Computed values

DFT (r2SCAN) gives a neutral Pb-on-Hg antisite defect in PbHgSTe [R3m, No. 160] (32 atoms per supercell) a theoretical gap between filled and empty levels of 0.000 eV.
DFT-PBE predicts that the (010) surface of TiVO4 [Cmmm] (6.6 Å film) has an electron affinity of 5.22 eV.
DFT-PBEsol gives ZrP2 [Pnma] a density of states within about 0.4 eV of the Fermi level of 0.184 states/eV per atom.
TPSS predicts that Cs₂PbCdBr₃Cl₃ [Pmmm, No. 47] (remark: doubtful: it includes the strain energy of another functional's geometry) has an energy of formation of -1.45 eV per atom.
DFT-PBE predicts that MoGeSi (110) [I4mm, No. 107] (slab thickness = 4.6 Å) has a surface energy of 1.81 J/m².
DFT-PBEsol predicts that ThRu₂Ge₂ (100) [I4/mmm, No. 139] (slab thickness = 6.4 Å) has a surface energy of 2.11 J/m².
hybrid DFT (HSE06) predicts that Al₂AsSb (112̄0) [R3m, No. 160] (slab thickness = 6.3 Å) has an ionization potential of 5.49 eV.
DFT (r2SCAN) gives Sn-site In (site 2 of 2) in PbSn₂C₃ [P3m1, No. 156] (substituted fraction x = 1/8) (remark: doubtful) a net spin moment of the cell of 0.222 μB and a largest spin moment on one atom of 0.020 μB.
DFT-PBEsol predicts that Si₂CGe (110) [Pmn2₁, No. 31] (slab thickness = 9.2 Å) has a theoretical band gap of 0.00 eV.
PBEsol+D3(BJ) gives cubic magnesium stannide (remark: doubtful) a density of states within about 0.2 eV of the Fermi level of 0.080 states/eV per atom.
When NbC (Fm-3m) is measured, the work function is 3.8 eV. RPBE gives the (0001) face of niobium(IV) carbide (NbC) [P6₃/mmc, No. 194] (slab thickness = 6.7 Å) a work function of 3.37 eV.
MACE-MPA-0 (machine-learned potential) predicts that Ta4V [Fmmm] (remark: without LO-TO splitting) has a top optical phonon of 209 cm⁻¹.